Simulation summary

K2NiCl6 (potassium nickel chloride) (space group #225) / r²SCAN+rVV10 / maximum on-site magnetic moment: 1.77 Bohr magnetons / magnetization: 0.22 T
K2Ni3Te4 (potassium nickel telluride) (space group #69) / GGA-PBE / density ρ: 4.87 g/cm3 / formation energy with respect to competing phases: 29 meV atom⁻¹ / cohesive energy: 3.29 eV atom⁻¹
GdReO4Br2 (space group #119), transition: Néel / the spins' linear response (PBE+U, then mean field) / mean-field Néel temperature T_N from linear-response theory: 3.0 K / paramagnetic Curie temperature θ_p from linear-response theory: -3 K
MgGaSbTe (space group Pmm2) / r²SCAN+rVV10 / weight loss as tellurium in the first decomposition step: 37.2 %
LiEuPSe4 (space group #40) / r²SCAN+U, with Eu²⁺ and U = 5 eV / r2SCAN+U bandgap with 4f electrons treated as valence: 1.18 eV
NaBe2NF2 (space group #164) / r²SCAN+rVV10 / density ρ: 3.00 g/cm3 / formation energy with respect to competing phases: 98 meV atom⁻¹ / cohesive energy: 4.92 eV atom⁻¹
Zr2AlSi (space group I41md) / r²SCAN / E_f: -0.8 eV atom⁻¹
Ba2Ca(BO3)2 (space group R-3m) / r²SCAN / electronic part of the relative permittivity at the r²SCAN level: 3.24
KSc2InSe4 (potassium scandium indium selenide) (space group #187) / r²SCAN+rVV10 / density ρ: 4.58 g/cm3 / formation energy with respect to competing phases: 19 meV atom⁻¹ / cohesive energy: 4.47 eV atom⁻¹
pentlandite-type Co8RuS8 / PBEsol+DMFT at 600 K with a fixed double counting, paramagnetic / E_g (DMFT, paramagnetic): 0.0 eV / DMFT mass enhancement 1/Z: 1.5 / linear specific-heat coefficient γ (DMFT, per f.u.): 31.1 mJ/(mol K²) / maximum instantaneous local moment along a single axis (DMFT): 1.46 Bohr magnetons / largest long-lived local moment of the paramagnet along a single axis from dynamical mean-field theory: 0.2 Bohr magnetons
Sr2CoRuO6 (strontium cobalt ruthenium oxide) (space group #12) / r²SCAN+rVV10 / maximum on-site magnetic moment: 2.83 Bohr magnetons / magnetization: 0.00 T / FM stabilisation energy against the most favourable competing order: -73 meV per magnetic atom
Li5ScS4 (space group P2221), no spin / r²SCAN / V/N: 18 A^3/atom
CsTaSe5 (space group C2221), no spin / r²SCAN+rVV10 / E_f: -0.7 eV atom⁻¹
zinc gallium oxide spinel / r²SCANh / calculated band-gap energy: 4.2 eV
CuNiMn3O8 (copper nickel manganese oxide) (space group #160) / r²SCAN+U / V/N: 11 A^3/atom
Y-Sc-Cu-In compound YScCu2In (space group #136) / r²SCAN / density ρ: 6.41 g/cm3 / formation energy with respect to competing phases: 19 meV atom⁻¹ / cohesive energy: 4.07 eV atom⁻¹ / electronic DOS g(E_F): 0.85 per eV per atom
FeB-type EuCu / r²SCAN / V/N: 25 A^3/atom
PbCdF6 (space group R-3) / HSE / calculated minimum vertical gap between the valence and conduction bands: 4.30 eV
Sr2ZnAs2 (strontium zinc arsenide) (space group #59) / GGA-PBE / density ρ: 4.70 g/cm3 / formation energy with respect to competing phases: 8 meV atom⁻¹ / cohesive energy: 3.02 eV atom⁻¹
Mn2VSe3 (space group P63/mcm) / r²SCAN / magnetic moment: 0.0 μ_B/atom
LiCrTe2 (lithium chromium telluride) (space group #58) / r²SCAN / V/N: 23 A^3/atom
Ti3Mn4Os2Si3 (space group Imm2) / GGA-PBE / E_f: -0.5 eV atom⁻¹
Sr-Ir-Ga compound SrIr3Ga2 (space group #191) / r²SCAN / magnetic moment: 0.0 μ_B/atom
KAg2TaS4 (potassium silver tantalum sulfide) (space group #40) / r²SCAN+rVV10 / V/N: 27 A^3/atom